Formula	Symmetry	Case	Method	Remark	Result
H adatom on Mo(321) precovered with 1.2 ethylbenzene molecules per nm²	-	1.67 nm² cell, PhEt: ethylbenzene	rev-vdW-DF2	this method missed its lab check on clean surfaces	formation energy E_f with respect to gaseous H2 -0.79 eV
2H-WSe2 (space group P63/mmc) doped with 2.0×10²¹ cm⁻³ antimony occupying 6.25% of the selenium sites	-	non-SOC calculation, bulk layered phase, ordered array of charge-neutral dopants, undoped lattice constants from r2SCAN+rVV10	HSE06 on r2SCAN+rVV10 geometries	not checked against measurements; the sampled k-points may miss some valleys	distance of EF below the VB edge (undoped host, equal number of holes, jellium countercharge) 0.478 eV
Ge(111) with a single hydrogen atom chemisorbed on each first-layer germanium atom	-	etch step (*Ge)3GeF + HF(g) + NH3(g) → (*Ge)2GeF2 + *GeH + NH3(g) (HF breaking the Ge-Ge back bond, with NH3 as the proton's relay), 1.25 nm² surface cell	RPBE//r2SCAN+rVV10	not checked against measurements	ΔE_rxn with reactants and products at infinite separation 0.73 eV
amorphous In-Ga oxide (In:Ga = 1:2)	-	O atom (bonded to 1 In and 3 Ga at 1.91 to 2.32 Å), defect-free, quenched sample 7	r2SCAN	such values missed their lab check; a learned potential made the glass	C_Q (e²qQ/h) of ¹⁷O 2.99 MHz; quadrupolar asymmetry 0.62
beta-gallia	-	(V_{O} + Li_{Ga}) complex, Ga site with 4 O neighbours at a mean 1.84 Å and O site with 3 Ga neighbours at a mean 1.91 Å, magnetic moment 2 μ_B at q = +2 and 1 μ_B at q = +1	r2SCAN	one charge would lose its carrier to a band; this method missed its lab check	charge-state transition level (2+/1+) referenced to the VBM -0.07 eV; charge-state transition level (2+/1+) under the CBM 3.09 eV
amorphous In-Zn oxide (In:Zn = 1:5)	-	Zn atom (neighbours O at 1.89 and 1.98 Å; H at 1.66 and 1.80 Å; nearest metal Zn at 2.72 Å; 1.66 Å from the defect) at an O vacancy holding two H (charge 0; as two H on metals; the missing O was bonded to 4 Zn; nearest metals Zn at 1.7 Å, Zn at 2.0 Å, Zn at 2.1 Å, Zn at 2.6 Å and In at 3.1 Å)	LAK on r2SCAN geometries	such values missed their lab check; a learned potential made the glass	⁶⁷Zn NQCC (C_Q) -27.3 MHz; quadrupolar asymmetry 0.89
HfO2(-111) (monoclinic, hydroxylated, terminal OH 2.3/nm², bridging OH 2.3/nm²)	-	band of the C-C stretch of CH2 bonded to C and Si (mixed with the rock of CH3 bonded to C; wag of CH2 bonded to C and Si; the higher in wavenumber of 2 such; one mode per cell) at the reacting site after the step O-H* + Si(nPr)Cl3 → O-Si(nPr)Cl2* + HCl, cell area 1.3 nm²	r2SCAN+rVV10	such values missed their lab check in r2SCAN+rVV10; the product may have lower forms	harmonic normal-mode frequency 1080 cm-1
antipolar orthorhombic (Pbca) HfO2 with Ce on 12.5% of the cation sites	-	clamped to the polar phase's (001) plane at -2% biaxial strain, in its own lowest orientation, one quasi-random Hf28Ce4O64 cell	r2SCAN	not checked against measurements	energy relative to the polar orthorhombic Pca2_1 film -33.3 meV per formula unit
dinickel silicide	Pnma	vacancy-assisted chromium migration, at a Ni lattice site with a paired Ni vacancy, cell axes ordered b < a < c, rich limits bounded by the pure elements or by spontaneously forming vacancies, no competing compounds included	optB86b-vdW on r2SCAN geometries	the same calculation in r2SCAN missed its lab check; diffusion in real samples may be far faster	Ni-rich activation energy for diffusion via equilibrium vacancies 2.49 eV; Si-rich activation energy for diffusion via equilibrium vacancies 1.69 eV
(10-10) surface of β-phase Si3N4, originally clean, then O-substituted (2 N replaced by 3 O, 6.0 per nm²)	-	recoil ejection of SiO from the surface, SiO with its shared ligands kicked outward normal to the surface, its Si bonded to 3 surface O atoms and its O atoms making 1 bonds to surface Si, Si 2.42 Å under the uppermost atom, 1.32 nm², 0 K	r2SCAN molecular dynamics	not checked against measurements; it probably has to squeeze past another atom; the threshold for a recoil of one of its atoms alone could be quite different	threshold recoil energy Eth 28.3 eV; threshold recoil energy divided by the unrelaxed removal energy 1.64
wurtzite gallium(III) nitride	-	(Li_{Ga} + Ge_{Ga}) complex, charge 0, spin 1/2, about Cs symmetry, nucleus: Ga with 4 N at 1.93 to 1.95 Å, 1.94 Å from the atom with the most spin	PBEsol on HSE06 geometries	-	nuclear quadrupole coupling constant (NQCC) of gallium-69 11.7 MHz; site spin magnetisation (Voronoi-cell integration) 0.000 electrons
monoclinic zirconium oxide	P2_1/c	(H_{i} + Al_{Zr}) complex, charge +1, spin 1/2, about C1 symmetry, nucleus: O with 3 Zr at 2.14 to 2.23 Å, with the most spin	PBEsol on HSE06 geometries	a lower, rearranged state exists	¹⁷O Fermi contact term -26.0 MHz; ¹⁷O dipolar hyperfine coupling T (A∥ = a_iso + 2T) -83.8 MHz; electric quadrupole interaction constant eQV_zz/h of O-17 -7.89 MHz; site spin magnetisation (Voronoi-cell integration) 0.551 electrons
gas-phase formation of In(CH3O)2(CH3) and CH4 from In(CH3O)(CH3)2 and CH3OH by protonolysis	-	-	ωB97X-D3(BJ)	-	reaction entropy ΔSr (298 K, 1 bar) -29.2 J/(mol K); ΔZPE_rxn -1.7 kJ mol⁻¹
amorphous InGaZnO4 with 6.9 OH/nm²	-	band of the symmetric C-H stretch of CH3 bonded to N (2 modes per cell) at the reacting site before the step O-H* + O-SiMe2(NMe2)* → (O)2SiMe2* + HNMe2 (earlier: SiMe2(NMe2)2 binds at O-H and loses NMe2 as HNMe2), cell area 1.2 nm²	rev-vdW-DF2	not checked against measurements; one small patch, and a learned potential made the glass	surface-normal component of the infrared intensity per cell 26 km/mol
non-crystalline In–Ga–Zn oxide with [In]:[Ga]:[Zn] = 2:1:2	-	In atom (bonded to 5 O; 3.41 Å from the defect) at an O vacancy with one H 3.5 Å away (charge -1; as H on metal; the missing O was bonded to 1 In, 1 Ga and 1 Zn; the metals nearest to the vacant site are Zn at 1.7 Å, In at 1.9 Å, In at 2.4 Å, Zn at 3.3 Å and In at 3.4 Å)	HSE06 on r2SCAN geometries	such values missed their lab check, which had only other elements; a learned potential made the glass; it may ionize in a larger cell; metals trap two of the electrons, and in HSE06 such forms are almost never as stable as charge +1	QCC C_Q for In-115 192 MHz
anatase TiO2	I41/amd	Mg on Ti's site, net spin 1 μB at charge -1 and 0 μB at charge -2	HSE06	one charge is never the lowest (negative U); the host also self-traps holes; from an extrapolated curve; such barriers missed their lab check, and real ones can be far lower	classical hole capture barrier at charge -2 from the configuration coordinate diagram 0.02 eV; Marcus barrier height for hole trapping at the defect with charge -2 0.04 eV